First-principles data

| crystal | space group | method | shear modulus G [GPa] | E [GPa] |
|---|---|---|---|---|
| CuTa15Si6N24 | P-62m, No. 189 | r²SCAN | 102 | 266 |
| bismuth platinum gold telluride Bi2Pt2AuTe4 | P-3m1, No. 164 | r2SCAN+D4 | 30 | 77 |
| TiW8 intermetallic | I4/mmm, No. 139 | r²SCAN | 144 | 372 |
| tantalum niobium nitride TaNb3N4 | P-6m2, No. 187 | r²SCAN | 235 | 572 |
| AgCdF3 | Pnma | r²SCAN | 16 | 45 |
| Ti3Co4Al8 intermetallic | Fm-3m, No. 225 | r²SCAN | 115 | 278 |
| Co3Ni2Pt intermetallic | C2, No. 5 | r²SCAN | 81 | 217 |
| lead lanthanum oxide PbLa2O4 | R-3m, No. 166 | r²SCAN | 43 | 114 |
| half-Heusler ZrCoSn | - | r²SCAN | 64 | 163 |
| lutetium tantalum oxide Lu3TaO7 | P-1, No. 2 | r²SCAN | 83 | 216 |
| Cu2CdSnPo4 | I-42m, No. 121 | r2SCAN+rVV10 | 15 | 41 |
| Ca2(CN2)F2 | P-3m1 | r2SCAN+rVV10 | 16 | 44 |